Compound, Space group, Functional, Result
PtAu₂O₅, P2₁/c, r2SCAN+rVV10, total magnetic moment per atom 0.0 μB per atom
Nb₄MnFeGe, P2/m, r2SCAN, bulk modulus B_0 171 GPa
alpha-CsHF2, I4/mcm, r2SCAN, modulus of elasticity in shear 8 GPa; Young's modulus of elasticity 20 GPa
YCo₂, I4₁/amd, r2SCAN, enthalpy of formation -0.1 eV atom⁻¹